Relaxed structures from a DFT study of these cases:
- interstitial He in HfN (Fm-3m)
- a neutral Hf vacancy in HfN (Fm-3m)
- He trapped at a vacancy of Hf in HfN (Fm-3m)
- a neutral N vacancy in HfN (Fm-3m)
- He trapped at a vacancy of N in HfN (Fm-3m)
- He migration by the interstitial mechanism in HfN (Fm-3m)

They can include metastable forms, forms that only their symmetry keeps from distorting, and reference structures, such as a clean host or a free molecule. Many lattices were held, and may come from another functional. Learned potentials proposed many of the starting structures, and made any amorphous part.

A supercell (1 He, 64 Hf and 64 N atoms), relaxed in r2SCAN:
129
Lattice="0 9.0231 9.0231 9.0231 0 9.0231 9.0231 9.0231 0" pbc="T T T"
N 2.215 2.216 2.215
N 4.551 4.55 2.217
N 6.766 6.768 2.256
Hf 9.022 6.767 2.257
Hf 6.767 9.022 2.257
N 9.023 9.022 2.258
He 3.384 3.384 3.383
N 6.778 4.503 4.504
Hf 9.014 4.507 4.506
N 4.503 6.778 4.503
Hf 6.771 6.771 4.519
N 9.028 6.765 4.51
Hf 11.282 6.774 4.51
Hf 4.506 9.013 4.506
N 6.763 9.027 4.51
Hf 9.02 9.021 4.519
N 11.285 9.012 4.505
Hf 6.774 11.282 4.51
N 9.011 11.286 4.505
N 4.549 2.216 4.55
N 2.216 4.55 4.551
Hf 4.58 4.579 4.581
Hf 11.212 11.213 4.576
N 6.767 2.256 6.767
Hf 9.022 2.256 6.767
N 4.504 4.503 6.779
Hf 6.771 4.519 6.771
N 9.028 4.509 6.764
Hf 11.282 4.51 6.775
N 2.255 6.768 6.767
Hf 4.518 6.771 6.771
N 6.775 6.776 6.775
Hf 9.024 6.765 6.766
N 11.279 6.765 6.764
Hf 2.257 9.023 6.767
N 4.51 9.027 6.764
Hf 6.766 9.025 6.766
N 9.016 9.015 6.774
Hf 11.271 9.02 6.767
N 13.534 9.021 6.77
Hf 4.51 11.282 6.775
N 6.764 11.28 6.765
Hf 9.019 11.27 6.767
N 11.286 11.287 6.781
Hf 13.543 11.27 6.78
N 9.021 13.533 6.77
Hf 11.271 13.544 6.781
Hf 6.767 2.256 9.022
N 9.023 2.258 9.023
N 6.763 4.509 9.028
Hf 9.02 4.519 9.02
N 11.285 4.505 9.012
Hf 2.257 6.767 9.022
N 4.51 6.764 9.028
Hf 6.766 6.765 9.024
N 9.016 6.775 9.016
Hf 11.271 6.766 9.02
N 13.534 6.77 9.021
N 2.257 9.022 9.023
Hf 4.519 9.021 9.02
N 6.774 9.015 9.016
Hf 9.024 9.026 9.025
N 11.28 9.022 9.023
Hf 13.536 9.027 9.027
N 15.785 9.025 9.026
N 4.505 11.286 9.012
Hf 6.767 11.27 9.02
N 9.023 11.282 9.022
Hf 11.282 11.281 9.019
N 13.537 11.279 9.033
N 6.769 13.533 9.021
Hf 9.026 13.537 9.027
N 11.278 13.536 9.034
Hf 13.528 13.53 9.014
N 9.026 15.786 9.025
Hf 11.214 4.577 11.214
Hf 4.576 11.212 11.214
Hf 6.775 4.51 11.283
N 9.013 4.505 11.286
Hf 4.509 6.774 11.282
N 6.764 6.765 11.279
Hf 9.019 6.766 11.271
N 11.286 6.782 11.286
Hf 13.542 6.781 11.27
N 4.506 9.011 11.285
Hf 6.767 9.02 11.271
N 9.023 9.022 11.281
Hf 11.282 9.019 11.282
N 13.537 9.033 11.278
N 6.781 11.287 11.286
Hf 9.018 11.281 11.281
N 11.276 11.277 11.277
Hf 13.533 11.278 11.278
N 15.777 11.278 11.277
Hf 18.033 11.272 11.272
Hf 6.781 13.544 11.271
N 9.034 13.536 11.279
Hf 11.278 13.533 11.278
N 13.538 13.537 11.275
N 11.277 15.778 11.277
Hf 11.273 18.034 11.272
N 9.021 6.771 13.534
Hf 11.27 6.78 13.543
N 6.769 9.02 13.534
Hf 9.026 9.027 13.537
N 11.278 9.032 13.537
Hf 6.779 11.27 13.543
N 9.032 11.279 13.537
Hf 11.277 11.277 13.533
N 13.537 11.275 13.538
N 11.275 13.537 13.538
Hf 13.537 13.537 13.538
N 15.782 13.534 13.534
Hf 18.031 13.542 13.542
N 13.534 15.782 13.534
Hf 15.787 15.787 13.533
Hf 13.542 18.031 13.542
N 9.026 9.025 15.785
N 11.277 11.278 15.777
N 13.534 13.534 15.783
Hf 15.787 13.533 15.787
Hf 13.532 15.787 15.787
N 15.79 15.791 15.791
Hf 18.043 15.795 15.796
Hf 15.796 18.044 15.796
Hf 11.272 11.272 18.033
Hf 13.542 13.542 18.031
Hf 15.796 15.795 18.044
Hf 18.038 18.039 18.039

A supercell (1 He, 63 Hf and 64 N atoms), relaxed in r2SCAN:
128
Lattice="0 9.0231 9.0231 9.0231 0 9.0231 9.0231 9.0231 0" pbc="T T T"
He -0.001 0 0
Hf 2.206 2.207 0
Hf 6.815 6.814 -0.001
Hf 2.207 0.001 2.208
Hf -0.001 2.207 2.208
Hf 9.021 6.816 2.207
Hf 6.815 9.024 2.208
N 2.252 2.253 2.252
N 4.511 4.512 2.251
N 6.766 6.769 2.251
N 9.023 9.024 2.353
Hf 4.509 0 4.51
N 4.512 2.252 4.513
N 2.25 4.511 4.513
Hf 4.509 4.511 4.51
N 6.769 4.511 4.513
Hf 9.021 4.511 4.511
N 4.511 6.772 4.513
Hf 6.774 6.775 4.509
N 9.022 6.772 4.494
Hf 11.27 6.773 4.512
N 6.769 9.022 4.495
N 11.274 9.022 4.493
Hf 6.772 11.27 4.511
N 9.022 11.276 4.493
Hf 11.271 11.271 4.508
Hf 9.023 9.025 4.572
Hf 9.021 2.207 6.816
N 6.766 2.253 6.768
N 4.511 4.511 6.77
Hf 6.774 4.51 6.775
N 9.022 4.493 6.771
Hf 11.27 4.513 6.774
N 2.25 6.77 6.768
Hf 4.508 6.774 6.775
N 6.765 6.767 6.766
Hf 9.023 6.763 6.763
N 11.28 6.768 6.766
Hf 13.535 6.773 6.775
Hf 2.207 9.023 6.816
N 4.494 9.021 6.771
Hf 6.763 9.025 6.764
N 9.022 9.021 6.796
Hf 11.282 9.024 6.763
N 13.553 9.022 6.77
Hf 15.838 9.022 6.816
Hf 4.509 11.27 6.774
N 6.763 11.282 6.765
Hf 9.02 11.282 6.763
N 11.277 11.281 6.763
Hf 13.532 11.272 6.776
Hf 6.774 13.537 6.775
Hf 11.272 13.535 6.776
N 9.023 13.553 6.77
N 9.023 2.354 9.024
Hf 4.51 4.511 9.022
N 6.77 4.493 9.023
N 11.274 4.491 9.023
Hf 13.533 4.512 9.023
Hf 9.024 4.573 9.025
N 4.493 6.771 9.023
Hf 6.762 6.763 9.024
N 9.022 6.797 9.022
Hf 11.282 6.762 9.022
N 13.553 6.771 9.024
N 2.351 9.023 9.025
Hf 4.57 9.025 9.025
N 6.794 9.021 9.023
Hf 9.02 9.023 9.023
N 11.246 9.022 9.024
Hf 13.471 9.021 9.021
N 15.691 9.021 9.022
N 9.023 11.249 9.024
Hf 15.838 11.229 9.023
N 4.49 11.276 9.023
Hf 6.761 11.282 9.022
Hf 11.282 11.281 9.02
N 13.551 11.275 9.024
Hf 9.02 13.473 9.021
N 6.769 13.553 9.024
N 11.273 13.551 9.024
N 9.021 15.692 9.022
Hf 11.229 15.838 9.023
N 9.023 9.024 11.249
Hf 6.772 4.512 11.271
N 9.022 4.492 11.275
Hf 11.271 4.509 11.272
Hf 4.51 6.773 11.271
N 6.764 6.767 11.281
Hf 9.02 6.763 11.283
N 11.277 6.764 11.278
Hf 13.532 6.775 11.273
N 4.491 9.023 11.275
Hf 6.762 9.023 11.284
Hf 11.281 9.021 11.283
N 13.551 9.023 11.274
Hf 4.508 11.272 11.273
N 6.763 11.28 11.279
Hf 9.02 11.282 11.283
N 11.277 11.279 11.278
Hf 13.535 11.27 11.271
N 15.793 11.278 11.276
Hf 6.775 13.534 11.273
Hf 11.27 13.535 11.271
N 13.533 13.533 11.274
N 9.023 13.552 11.274
N 11.274 15.793 11.276
Hf 9.021 4.512 13.534
Hf 6.774 6.774 13.536
Hf 11.272 6.775 13.533
Hf 9.02 9.021 13.474
Hf 13.533 9.023 13.534
Hf 6.775 11.272 13.533
Hf 11.27 11.269 13.535
N 13.533 11.275 13.535
N 11.272 13.533 13.534
Hf 13.533 13.535 13.534
N 15.791 13.533 13.534
N 13.534 15.794 13.535
N 9.023 6.77 13.553
N 6.768 9.023 13.555
N 11.272 9.022 13.553
N 9.023 11.274 13.553
N 9.022 9.02 15.693
N 11.274 11.28 15.793
N 13.533 13.532 15.793
N 15.791 15.793 15.792
Hf 18.044 15.838 15.838

A supercell (1 He, 64 Hf and 63 N atoms), relaxed in r2SCAN:
128
Lattice="0 9.0231 9.0231 9.0231 0 9.0231 9.0231 9.0231 0" pbc="T T T"
Hf 0.012 0.005 0.012
Hf 4.509 4.504 0.009
Hf 2.262 4.5 2.262
Hf 6.767 4.515 2.251
N 4.537 4.551 2.257
N 6.762 6.772 2.256
Hf 9.019 6.766 2.256
Hf 6.776 9.034 2.263
N 8.985 8.997 2.259
Hf 9.03 11.271 2.259
He 2.955 1.555 2.957
N 4.513 2.233 4.513
Hf 6.768 2.256 4.517
Hf 0.008 4.504 4.509
Hf 4.502 4.487 4.502
N 6.764 4.509 4.51
Hf 9.025 4.513 4.514
N 2.256 4.55 4.537
N 4.512 6.768 4.513
Hf 6.772 6.764 4.516
N 9.018 6.768 4.51
Hf 11.27 6.764 4.519
N 6.768 9.018 4.511
Hf 9.042 9.025 4.508
N 11.298 9.025 4.513
Hf 6.771 11.275 4.503
N 8.986 11.274 4.535
Hf 11.236 11.326 4.612
Hf 4.517 2.256 6.769
N 6.77 2.254 6.77
Hf 9.028 2.257 6.776
Hf 2.251 4.516 6.767
N 4.51 4.509 6.764
Hf 6.77 4.517 6.771
N 9.024 4.507 6.772
N 2.256 6.773 6.762
Hf 4.515 6.765 6.772
N 6.768 6.769 6.769
Hf 9.023 6.762 6.766
N 11.281 6.763 6.772
Hf 13.536 6.768 6.771
Hf 2.263 9.035 6.777
N 4.511 9.018 6.769
Hf 6.764 9.019 6.765
N 9.021 9.023 6.767
Hf 11.276 9.015 6.771
N 13.532 9.028 6.774
Hf 4.502 11.275 6.771
N 6.765 11.277 6.765
Hf 9.019 11.283 6.769
N 11.269 11.285 6.789
N 9.018 13.54 6.77
N 9.01 2.249 9.011
Hf 6.775 2.256 9.029
Hf 4.513 4.514 9.025
N 6.772 4.507 9.025
Hf 9.034 4.498 9.034
N 11.282 4.521 9.01
Hf 2.256 6.765 9.019
N 4.51 6.768 9.019
Hf 6.766 6.762 9.023
N 9.025 6.76 9.025
Hf 11.281 6.761 9.029
N 13.536 6.768 9.027
N 2.259 8.996 8.986
Hf 4.507 9.025 9.042
N 6.767 9.023 9.022
Hf 9.028 9.024 9.028
N 11.278 9.012 9.024
Hf 13.525 9.028 9.017
N 15.79 9.023 9.028
Hf 2.258 11.269 9.029
N 4.534 11.274 8.986
Hf 6.768 11.283 9.019
N 9.021 11.283 9.022
Hf 11.281 11.272 9.033
N 13.543 11.283 9.026
N 6.77 13.54 9.019
Hf 9.02 13.534 9.021
N 11.278 13.533 9.019
N 9.019 15.788 9.019
Hf 4.611 11.327 11.236
Hf 11.23 17.939 11.23
N 9.009 4.523 11.282
Hf 4.518 6.765 11.27
N 6.771 6.763 11.282
Hf 9.029 6.762 11.282
N 11.276 6.774 11.276
Hf 13.523 6.758 11.277
N 4.513 9.026 11.298
Hf 6.77 9.015 11.277
N 9.024 9.013 11.278
Hf 11.282 9.045 11.281
N 13.546 9.009 11.272
N 6.788 11.284 11.269
Hf 9.032 11.272 11.282
N 11.271 11.286 11.271
Hf 13.514 11.272 11.283
N 15.783 11.282 11.278
N 9.019 13.534 11.278
Hf 11.283 13.525 11.283
N 13.541 13.531 11.274
Hf 15.794 13.528 11.278
N 11.274 15.763 11.275
Hf 6.77 6.768 13.537
N 9.026 6.768 13.537
Hf 11.277 6.758 13.523
N 6.774 9.028 13.533
Hf 9.016 9.027 13.525
N 11.272 9.009 13.546
Hf 13.528 9.033 13.528
N 9.025 11.282 13.544
Hf 11.283 11.273 13.513
N 13.543 11.282 13.544
N 11.274 13.531 13.541
Hf 13.529 13.536 13.529
N 15.793 13.531 13.533
N 13.528 15.782 13.529
Hf 13.556 18.023 13.556
N 9.028 9.024 15.79
N 11.278 11.282 15.781
Hf 11.278 13.528 15.794
N 13.532 13.532 15.794
Hf 15.788 13.537 15.789
N 15.79 15.788 15.79
Hf 18.041 15.789 15.788
Hf 15.79 18.04 15.791
Hf 15.787 15.789 18.041
